Computed values

When F substituting for O (F_O) in barium zinc niobium oxide Ba₃ZnNb₂O₉ (space group P-3m1) (Wyckoff position 6i (0.17, 0.83, 0.68), at the chemical potential limit that most favours the defect) is calculated with r2SCAN with HSE06 band edges (remark: further charges may be stable), the charge-state 0 formation energy (EF at the VB maximum) is 1.05 eV.

We ran r2SCAN with HSE06 band edges on Sb on W's site in WO3 (space group P-421m) (in the growth that favours it most) (remark: The perfect crystal gains by a distortion that a defect or a carrier set off in another calculation, so it is probably unstable at 0 K, and these numbers are for the undistorted form) and found that its charge-state 0 formation energy (EF at the VB maximum) is 2.10 eV and its charge-state -1 formation energy (EF at the VB maximum) is 2.80 eV.

We ran r2SCAN with HSE06 band edges on Sn on the Ga site (Sn_Ga) in gallium tin oxide Ga₄SnO₇ (space group Pmn2₁) (Wyckoff position 4b at (0.24, 0.68, 0.02), most favourable chemical potential limit for the defect) and found that its charge-state +1 formation energy (EF at the VB maximum) is -1.04 eV.

When Cr substituting for Al (Cr_Al) in krieselite (Al₂GeO₄F₂) (at the allowed chemical potentials that minimize its formation energy) is calculated with r2SCAN with HSE06 band edges (remark: further charges may be stable), the charge-state 0 formation energy (EF at the VB maximum) is 0.10 eV.

We ran r2SCAN with HSE06 band edges on Al substituting for Hf (Al_Hf) in cesium hafnium fluoride Cs₂HfF₆ (space group P-3m1) (at the allowed chemical potentials that minimize its formation energy) (remark: further charges may be stable) and found that its charge-state 0 formation energy (EF at the VB maximum) is 0.03 eV and its charge-state -1 formation energy (EF at the VB maximum) is 3.89 eV.

When the B self-interstitial (Bᵢ) in Cd₂B₂O₅ (space group P-1) (at the allowed chemical potentials that minimize its formation energy) is calculated with r2SCAN with HSE06 band edges (remark: further charges may be stable), the charge-state +3 formation energy (EF at the VB maximum) is -4.64 eV and the charge-state +1 formation energy (EF at the VB maximum) is 1.63 eV.

When Li substituting for Cd (Li_Cd) in sodium cadmium oxide Na₁₄Cd₂O₉ (space group P-3) (at the allowed chemical potentials that minimize its formation energy) is calculated with r2SCAN with HSE06 band edges (remark: further charges may be stable), the charge-state 0 formation energy (EF at the VB maximum) is 0.72 eV.

When Ba on Cs's site in CsAgO (space group I4/mmm) (in the growth that favours it most) is calculated with r2SCAN+rVV10 with HSE06 band edges (remark: further charges may be stable), the charge-state +1 formation energy (EF at the VB maximum) is -0.68 eV.